Computed values

tetragonal TiNi4Al5 [#123] by SevenNet-0 (machine-learned potential) => bulk modulus K 166 GPa
Zr3MoCo2Cu2 [P4mm] by PBEsol => E_form 0.0 eV per atom
orthorhombic Ag2HgGeSe4 [#31], +2% (001) biaxial strain by PET-OMat-S (machine-learned potential) => E(ε) − E(0) 4.852 meV per atom, half-trace of the in-plane stress tensor (compression negative) 1.400 GPa
tetragonal AgCu2PS4 [#121] by r2SCAN => mean atomic volume 18 Å^3/atom
orthorhombic ZrTaPt8 [#65] by SCAN => average DOS within approximately ±0.2 eV of the Fermi level 0.949 states/eV per atom
rhombohedral CaY2ZrO6 [#146] by GAM => calculated band gap Eg 4.6 eV
Sr3Ca3Pb10 [C2], on the lattice of Sr3Ca3Sn10 by HSE12s => average DOS within approximately ±0.4 eV of the Fermi level 0.389 states/eV per atom
monoclinic C10H8N2S2 [#14], 3 GPa by HSE06+D3 => calculated band gap Eg 3.4 eV
tetragonal lithia [#136] by DD-PBE0 => calculated lowest direct bandgap 6.601 eV
orthorhombic Cs4Cu2PBi [#38] by LDA => mean atomic volume 33 Å^3/atom
triclinic C8H7BrO2 [#2], 4 GPa by rVV10 => lowest q = 0 optical phonon frequency ν_opt (minus sign if imaginary) 61.26 1/cm
monoclinic Ga4NP2As [#8] by HSE06 => calculated lowest direct bandgap 0.459 eV
Zr2Ni3 [Cmce] by r2SCAN => E_form -0.4 eV per atom
Fe3Co [P2/m] by BEEF-vdW (remark: without LO-TO splitting) => highest phonon wavenumber at q = 0 (without LO–TO splitting) 304 1/cm
tetragonal Ba9Ge4O [#87], +1.5% uniaxial deformation along [001], cell otherwise fixed by HSE06 => calculated band gap Eg 0.4 eV
monoclinic K2TeBr4I2 [#12] by r2SCAN => calculated lowest direct bandgap 2.312 eV